Calculated properties

Crystal & Space group & System & Method & ΔE$_{f}$ [eV] \\
\hline
Zr2CO & R-3m & neutral Zr vacancy, 28-atom cell, from the pure elements & MACE-MPA-0 (machine-learned potential) & 2.80 \\